Compound, Space group, Case, Method, Result
copper(I) tetracyanoborate, "P-43m, cubic", -3% uniaxial strain along [001], r2SCAN, strain energy 0.561 meV per atom; tension-positive uniaxial stress -0.370 GPa
magnesium boron nitride, "P4/mmm, tetragonal", "+2.4% uniaxial strain along [110], other dimensions held", PET-OMat-S (machine-learned potential), strain energy 3.100 meV per atom; tension-positive uniaxial stress 3.679 GPa
LaSc5O9, "Cm, monoclinic", -1.6% uniaxial strain along [010], SevenNet-l3i5 (machine-learned potential), strain energy 1.903 meV per atom; tension-positive uniaxial stress -3.150 GPa
BaCaIn2Al2Te8, P422, -2% biaxial strain in the (001) plane, OFR2, strain energy 5.415 meV per atom; avg. in-plane stress (+ = tension) -1.159 GPa
La3CuSnSe7, "P6_3, hexagonal", +2.4% biaxial strain in the (0001) plane, PBEsol, strain energy 7.960 meV per atom; avg. in-plane stress (+ = tension) 2.063 GPa
In3GaSeS3, "Pm, monoclinic", -3% biaxial strain in the (001) plane, PET-OMat-S (machine-learned potential), strain energy 5.502 meV per atom; avg. in-plane stress (+ = tension) -1.087 GPa
CdZn5S4Se2, "P3m1, trigonal", +2.25% shear strain between [0001] and [11-20], PBEsol, strain energy 0.789 meV per atom; shear stress component 0.533 GPa
NaGeO6I, "P312, trigonal", -1% biaxial strain in the (0001) plane, PBEsol, strain energy 2.479 meV per atom; avg. in-plane stress (+ = tension) -3.156 GPa